Computed values

Formula  Symmetry  Method  Lowest ω_opt(Γ) (< 0 if imaginary) [cm⁻¹]
GdOH  P4/nmm, #129  SevenNet-0 (machine-learned potential)  88.89